First-principles data

* bare W(110), reaction HfCp(NMe2)3 → C11H22HfN3* + H* (by C-H scission; HfCp(NMe2)3 = (cyclopentadienyl)tris(dimethylamido)hafnium) at a full inhibitor layer of 3-hexyne (bound by hexyne → C6H9* + ½ H2; 3.4 per nm²), 1.48 nm² cell: r²SCAN+rVV10 C–H distance between the reacting atoms in the transition state 1.90 Å, H–W distance between the reacting atoms in the transition state 1.89 Å, C–W distance between the reacting atoms in the transition state 2.96 Å
* clean (0001) facet of Ru, reaction Hf(NMe2)4 → C8H23HfN4* + H* (by C-H scission; Hf(NMe2)4 = tetrakis(dimethylamido)hafnium) at a full inhibitor layer of trimethoxy(propyl)silane (bound by Si(nPr)(OMe)3 → SiC6H15O3* + ½ H2; 1.9 per nm²), less one molecule per cell,, 1.57 nm² of surface per supercell: r²SCAN+rVV10 (remark: an unconfirmed saddle) C–H distance between the reacting atoms in the transition state 1.48 Å, H–Ru distance between the reacting atoms in the transition state 1.67 Å, C–Ru distance between the reacting atoms in the transition state 2.24 Å